DFT results

| crystal | space group | case | functional | remark | result |
|---|---|---|---|---|---|
| a-GeS₂ | - | one triplet O2 molecule | transition-state theory on rev-vdW-DF2 on r2SCAN+rVV10 geometries | not checked against measurements; a learned potential made the glass; the search can miss sites where the gas takes an electron or reacts; uncertain by an order of magnitude or more; a real film may be far more permeable; in some cells one of the path's saddles is unconfirmed, so the barrier may be too low, or the top is approximate, as no saddle converged | log10 permeability in mol/(m s Pa) at 25 °C (dilute-gas limit, median of 5 cells) -21.5; log10 permeability in mol/(m s Pa) at 200 °C (dilute-gas limit, median of 5 cells) -19.0; log10 permeability in mol/(m s Pa) at 400 °C (dilute-gas limit, median of 5 cells) -17.6 |
| hydroxyl-covered (0001) face of alpha-Al₂O₃ bearing 15.3 bridged OH groups per square nanometre | - | C atom (in a molecule with no bond to the surface; bonded to 2 H, N and C; one of 2 alike) of intact adsorbed trimethyl(pyrrolidino)silane, coverage 0.73 per nm² | PBEsol ΔSCF on r2SCAN+rVV10 geometries | not checked against measurements | core-level C 1s binding-energy shift (relative to C bonded to 2 H, N and C in gaseous SiMe3(NC4H8)) -0.92 eV |
| HfZrO₄ | Pc, monoclinic | substitutional Ag on the Hf site (AgHf), polar orthorhombic phase, Hf and Zr in alternate (001) planes, charge -2, spin 1/2, about C1 symmetry, nucleus: O with 2 Zr at 2.12 to 2.19 Å, 1 Hf at 2.19 Å and 1 Ag at 2.21 Å, 2.21 Å from the atom with the most spin | HSE06 | the sign means little, as η is near 1 | ¹⁷O quadrupole coupling constant 1.29 MHz; quadrupolar asymmetry parameter ηQ 0.94 |
| CuAu-I ordered InGaAs2 | P-4m2 | Te on As's site next to a vacancy of Ga, an ordered alloy, in its lowest form at each charge | r2SCAN | not checked against measurements | lowest eigenvalue of the elastic dipole tensor in charge state -1, with the Fermi level at the VBM (positive for lattice expansion) -4.3 eV; intermediate principal value of the elastic dipole tensor (positive = expansive) for charge state -1, Fermi level at the VBM -0.2 eV; largest principal value of the elastic dipole tensor in charge state -1 with the Fermi level at the VBM (positive for lattice expansion) 0.2 eV |